{"compound": "ordered Sc0.25In0.25Al0.5N", "space_group": "P2/m", "method": "GGA-PBEsol", "wavenumber of the lowest-lying optical phonon at the Brillouin zone centre (negative if imaginary) [1/cm]": 152.0, "mean electronic dielectric constant ε∞": 7.629, "average κL at 300 K [W/mK]": 14.12, "Tr(κL)/3 at 300 K with zero isotopic mass variance [W/mK]": 14.13, "zero-frequency electronic refractive index (directional average)": 2.762}
{"compound": "Ag3Pt", "space_group": "Pm-3m", "method": "DFT-LDA", "mean atomic volume [Å3/atom]": 15.7}
{"compound": "SnAuLa", "space_group": "F-43m", "method": "r²SCAN", "GH [GPa]": 30.49, "E_VRH [GPa]": 80.61, "C11 [GPa]": 127.9, "C12 [GPa]": 49.14, "C44 [GPa]": 25.69}
{"compound": "SnCa2O4", "space_group": "Pbam", "method": "AM05", "wavenumber of the lowest-lying optical phonon at the Brillouin zone centre (negative if imaginary) [1/cm]": 105.6}
{"compound": "MoMgO4", "space_group": "C2/c", "lab value": "MoMgO4 (monoclinic, C2/m): formation enthalpy = -1400.4 kJ/mol (298 K)", "method": "r²SCAN", "remark": "doubtful: it includes the strain energy of another functional's geometry", "E_form [eV/atom]": -2.50}
{"compound": "ordered Sr0.5Ca1.5GeO4", "space_group": "Pm", "system": "keeping the SrCa3Sn2O8 lattice", "method": "GGA-PBEsol", "wavenumber of the lowest-lying optical phonon at the Brillouin zone centre (negative if imaginary) [1/cm]": -165.2}
{"compound": "CaYIr2", "space_group": "P4/mmm", "method": "PET-OMat-S (machine-learned potential)", "C44 [GPa]": 48.87, "polycrystalline Poisson's ratio ν (Hill average)": 0.322, "longitudinal wave velocity of the polycrystalline aggregate [km s⁻¹]": 3.735, "speed of sound (shear waves, polycrystal) [km s⁻¹]": 1.914, "Debye temperature (elastic) [K]": 234.8}
{"compound": "Ti2S", "space_group": "P63/mmc", "system": "keeping the Hf2S lattice", "method": "PBEsol+DMFT", "largest long-lived d-shell local moment in the paramagnetic state [Bohr magnetons]": 0.209, "maximum instantaneous local moment of a d shell [Bohr magnetons]": 1.654, "ratio of the quasiparticle effective mass to the band mass": 1.300}
{"compound": "BeCdZn2Se4", "space_group": "R3m", "method": "GGA-PBEsol", "compression modulus [GPa]": 63}
{"compound": "TiGeSi", "space_group": "Cmmm", "system": "keeping the WGeSi lattice", "method": "HSE", "average DOS within approximately ±0.2 eV of the Fermi level [states/eV per atom]": 0.596}
{"compound": "MgTi2Zn", "space_group": "P4mm", "system": "on the lattice of MgSc2Zn", "method": "GGA-PBEsol", "average DOS within approximately ±0.2 eV of the Fermi level [states/eV per atom]": 0.886, "mean magnitude of the group velocity on the Fermi surface [10⁵ m/s]": 2.560, "isotropically averaged Drude plasma energy [eV]": 3.195, "in-plane Drude plasma frequency [eV]": 2.975, "c-axis Drude plasma frequency [eV]": 3.595, "direction-averaged resistivity scaling figure of merit (ρ0λ) [10⁻¹⁶ Ω m²]": 15.82}
{"compound": "ordered Ga0.5Al0.5As", "space_group": "Pmm2", "method": "GFN1-xTB (tight binding)", "mean atomic volume [Å3/atom]": 22.8}